Sc3P (#62) was studied in r2SCAN meta-GGA, where its imaginary dielectric function ε2 (interband only) at 3 eV equals 6.8 and its imaginary dielectric function ε2 (interband only) at 5 eV equals 8.6. Ni5Ir4Si4 (I4/m) was studied in r2SCAN meta-GGA, where its mean Bader atomic volume of nickel equals 10.5 Å3, its mean Bader atomic volume of iridium equals 17.5 Å3 and its mean Bader atomic volume of silicon equals 8.3 Å3.